Computed values

monoclinic GaAl5As2P4 (Pm) by PET-OMAD-S (machine-learned potential) -> Voigt–Reuss–Hill shear modulus 40.22 GPa, E_VRH 102.7 GPa, maximum phonon frequency at Γ (simulation cell) 443.6 cm-1, ΔE_mix vs. Pmm2 GaAl5As6 and Pmm2 GaAl5P6 3.095 meV atom⁻¹
trigonal ordered Ga0.5Al0.5N(11-20) surface (P3m1), 9.4 Å film by HSE06@PBE -> calculated minimum direct energy gap 3.643 eV
rhombohedral ordered Ga0.4Al0.6As(11-20) surface (R3m), 6.1 Å film by PET-MAD-S 1.6+D3(BJ) (machine-learned potential) -> surface energy 0.97 J/m²
hexagonal Zr2AlN (P6_3/mmc), neutral N-site vacancy, 32-atom cell, from the pure elements by MACE-MPA-0 (machine-learned potential) -> E_f 4.06 eV